Calculated properties

We ran HSE06 on r2SCAN geometries on an O atom (bonded to 2 Ga and 1 Zn; 2.18 Å from the defect) at interstitial H (charge +1; as a hydroxyl; nearest metals Zn at 2.4 Å, In at 2.7 Å, Zn at 2.9 Å, Ga at 3.0 Å and Zn at 3.0 Å) in a-InGaZnO₄ obtained at a quenching rate of 3 K ps⁻¹ (remark: such values missed their lab check; a learned potential made the glass; includes a lasting rearrangement of the glass) and found that its ¹⁷O quadrupole coupling C_Q (eQV_zz/h) is -4.80 MHz.